With r²SCAN+rVV10, we obtain for a surface Ti atom (bonded to 5 O; 0.6 Å below the surface's top heavy atom; one of 9 alike) of bare (001) surface of anatase TiO2 (remark: the real surface's full reconstruction is left out) a minimum bond distance r_min(Ti–O) of 1.74 Å and a longest Ti–O bond length of 2.20 Å.